- gas-phase dissociative electron attachment e⁻ + TaF5(OMe2) → TaF4(OMe2)⁻ (as loosely held pieces) + F: ωB97M-V//ωB97X-D3(BJ) (remark: not checked against measurements) thermochemical threshold E$_{th}$(0 K) 4.92 eV
- the gas-phase dissociative ionization e⁻ + MgCl → Mg⁺ + Cl + 2 e⁻: B2GP-PLYP-D3(BJ)//ωB97X-D3(BJ) (remark: not checked against measurements) thermochemical threshold E$_{th}$(0 K) 10.78 eV
- process OsOCl(g) + e⁻ → OsCl(g) + O⁺(g) + 2e⁻: ωB97M-V//ωB97X-D3(BJ) (remark: not checked against measurements) thermochemical threshold E$_{th}$(0 K) 19.63 eV
- gas-phase dissociative electron attachment e⁻ + Sb(vinyl) → Sb + C2H3⁻: CCSD(T)//ωB97X-D3(BJ) (remark: not checked against measurements) thermochemical threshold E$_{th}$(0 K) 1.71 eV
- the gas-phase dissociative ionization e⁻ + SiH2(NCMe) → SiH(NCMe)⁺ + H + 2 e⁻, NCMe: acetonitrile: B2GP-PLYP-D3(BJ)//ωB97X-D3(BJ) (remark: not checked against measurements) thermochemical threshold E$_{th}$(0 K) 9.22 eV
- gas-phase dissociative ionization e⁻ + GeCl2(NEtMe) → GeCl2 + NEtMe⁺ (rearranged) + 2 e⁻: PBE0-D3(BJ)//ωB97X-D3(BJ) (remark: not checked against measurements) thermochemical threshold E$_{th}$(0 K) 6.51 eV
- gas-phase reaction e + Cu(N$_{2}$) → Cu⁺ + N$_{2}$ + 2e: B2GP-PLYP-D3(BJ)//ωB97X-D3(BJ) (remark: not checked against measurements) thermochemical threshold E$_{th}$(0 K) 7.84 eV
- appearance of F⁺ from gaseous RuF₂(OH) under electron impact (co-products: RuF(OH) + 2 e⁻): r2SCAN-D4//ωB97X-D3(BJ) (remark: not checked against measurements) thermochemical threshold E$_{th}$(0 K) 21.37 eV
- gas-phase dissociative ionization e⁻ + SiCpCl2 → SiCpCl + Cl⁺ + 2 e⁻: r2SCAN-D4//ωB97X-D3(BJ) (remark: not checked against measurements) thermochemical threshold E$_{th}$(0 K) 15.79 eV
- the gas-phase dissociative electron attachment e⁻ + InMe(OMe) → InMe⁻ + OCH3: CCSD(T)//ωB97X-D3(BJ) (remark: not checked against measurements) thermochemical threshold E$_{th}$(0 K) 1.71 eV
- gas-phase dissociative electron attachment e⁻ + SnCl2(NEtMe) → SnCl(NEtMe)⁻ + Cl: PBE0-D3(BJ)//ωB97X-D3(BJ) (remark: not checked against measurements) thermochemical threshold E$_{th}$(0 K) 1.44 eV
- gas-phase dissociative ionization e⁻ + YEtCl2 → YEtCl⁺ (rearranged) + Cl + 2 e⁻: r2SCAN-D4//ωB97X-D3(BJ) (remark: not checked against measurements) thermochemical threshold E$_{th}$(0 K) 11.19 eV
- gas-phase dissociative electron attachment e⁻ + nBuNH2 → CH3CH2CH2CH2NH + H⁻, parent molecule: butylamine: ωB97M-V//ωB97X-D3(BJ) (remark: not checked against measurements) thermochemical threshold E$_{th}$(0 K) 3.42 eV
- the gas-phase dissociative ionization e⁻ + BO → B⁺ + O + 2 e⁻: r2SCAN-D4//ωB97X-D3(BJ) (remark: not checked against measurements) thermochemical threshold E$_{th}$(0 K) 17.34 eV
- gas-phase ion-pair formation e⁻ + InH(NMe2)2 → InH(NMe2)⁺ + NMe2⁻ + e⁻: ωB97M-V//ωB97X-D3(BJ) (remark: not checked against measurements) thermochemical threshold E$_{th}$(0 K) 8.49 eV
- gas-phase dissociative electron attachment e⁻ + AlMe2(SiH3) → AlMe(SiH3)⁻ + CH3: ωB97M-V//ωB97X-D3(BJ) (remark: not checked against measurements) thermochemical threshold E$_{th}$(0 K) 2.11 eV